Calculations on orthorhombic Al2BAs3 [Imm2] (sheared by +1.5% between the [001] and [100] axes) with DFT-LDA yield an energy relative to the unstrained cell of 0.912 meV/atom and a shear stress of 1.010 GPa.
Calculations on monoclinic Cd6S2Se3Te [Cm] ((001) in-plane biaxial strain of -0.8%) with r²SCAN yield an energy relative to the unstrained cell of 0.685 meV/atom and a mean in-plane stress, positive in tension of -0.481 GPa.
Calculations on cubic TaIrCo4 [F-43m] ((001) in-plane biaxial strain of -0.75%) with GGA-PBEsol yield an energy relative to the unstrained cell of 1.968 meV/atom and a mean in-plane stress, positive in tension of -3.271 GPa.
Calculations on rhombohedral CaZnAsI [R-3m] (sheared by +3.6% between the [1-100] and [0001] axes) with MACE-MPA-0+D3(BJ) (machine-learned potential) yield an energy relative to the unstrained cell of 0.935 meV/atom and a shear stress of 0.229 GPa.